Simulation summary

Formula & Symmetry & Method & Result \\
\hline
orthorhombic CsGeBr$_{2}$Cl & Pmn2$_{1}$ & HSE06 hybrid DFT & theoretical smallest valence-to-conduction band separation at the same k-point 1.80 eV \\
Lu2HfO5 & C2/c & r2SCAN meta-GGA & net spin moment 0.00 μB per atom \\
hexagonal WTa$_{2}$B$_{2}$P$_{2}$ & P6$_{3}$/mmc & r2SCAN meta-GGA & ρ 12.00 g/cm^3; decomposition energy ΔE$_{d}$ (compound minus competing phases) 39 meV/atom; cohesive energy per atom 6.86 eV per atom; density of states at the Fermi level 0.31 per eV per atom \\
orthorhombic LaAu$_{2}$Al intermetallic & Cmcm & DFT (PBE) & net spin moment 0.00 μB per atom \\